Calculated properties

crystal, system, theory, remark, result
densified form of amorphous SiO2, "one Cl2 molecule, at one cell's lowest site, centred 2.18 Å from the nearest atom of the undisturbed glass, closest contact Cl to O 2.44 Å", r²SCAN on r²SCAN+rVV10 geometries, "not checked against measurements; the glass is a bond-switching model; for the intact gas, which may also react with the glass", "solution energy E_sol (gas-phase reference, negative = bound) 1.41 eV"
"Y_i in CDO (SiCOH), CH3/Si = 2/3", "charge +1, Fermi level at mid-gap, mean over cells' lowest sites", PBEsol on r²SCAN geometries, not checked against measurements; the glass is a bond-switching model, formation energy with μ_Y = E(bulk Y) -0.62 eV; solution energy relative to a free Y atom -5.24 eV